Simulation summary

[DFT (r2SCAN)] orthorhombic CuPdSbS₃ in P2₁2₁2₁, No. 19: antimony 5p occupation number per atom = 2.5, sulfur 3p occupation number per atom = 4.6, occupied S 3p band center relative to the valence band maximum = -3.87 eV
[r²SCAN+U] monoclinic Na₃Fe(BO₃)(PO₄) in P2₁/m, No. 11: iron 3d occupation number per atom = 5.6, occupied Fe 3d band center relative to the valence band maximum = -6.14 eV, boron 2p occupation number per atom = 1.1, occupied B 2p band center relative to the valence band maximum = -3.93 eV, phosphorus 3p occupation number per atom = 1.1, occupied P 3p band center relative to the valence band maximum = -5.95 eV
[DFT (r2SCAN)] Y2Cu6Al in P-3m1: yttrium 4d occupation number per atom = 2.3, Y 4d-band center vs. E_F (occupied states) = -2.46 eV, copper 3d occupation number per atom = 9.7, Cu 3d-band center vs. E_F (occupied states) = -3.17 eV, aluminum 3p occupation number per atom = 2.8, Al 3p-band center vs. E_F (occupied states) = -2.69 eV
[DFT (r2SCAN)] monoclinic BiCdS₂Br in C2/m, No. 12: bismuth 6s occupation number per atom = 1.9, occupied Bi 6s band center relative to the valence band maximum = -9.86 eV, bismuth 6p occupation number per atom = 2.2, cadmium 4d occupation number per atom = 10, occupied Cd 4d band center relative to the valence band maximum = -7.61 eV, sulfur 3p occupation number per atom = 4.8
[DFT (r2SCAN)] RbUTaO6 in Imma: tantalum 5d occupation number per atom = 2.3, occupied Ta 5d band center relative to the valence band maximum = -3.61 eV, oxygen 2p occupation number per atom = 4.7, occupied O 2p band center relative to the valence band maximum = -2.19 eV
[DFT (r2SCAN)] YMg4Rh2 in P42/mnm: yttrium 4d occupation number per atom = 2.1, Y 4d-band center vs. E_F (occupied states) = -2.17 eV, rhodium 4d occupation number per atom = 8.9, Rh 4d-band center vs. E_F (occupied states) = -2.10 eV
[DFT (r2SCAN)] hexagonal Nb₄InC₂S in P6̄m2, No. 187: carbon 2p occupation number per atom = 3.2, C 2p-band center vs. E_F (occupied states) = -4.88 eV, sulfur 3p occupation number per atom = 4.5, S 3p-band center vs. E_F (occupied states) = -5.90 eV
[DFT (r2SCAN)] orthorhombic La₄Rh₃Au in Pmm2, No. 25: lanthanum 5d occupation number per atom = 2.1, La 5d-band center vs. E_F (occupied states) = -2.18 eV, lanthanum 4f occupation number per atom = 0.2, La 4f-band center vs. E_F (occupied states) = -1.89 eV, rhodium 4d occupation number per atom = 8.4, Rh 4d-band center vs. E_F (occupied states) = -2.20 eV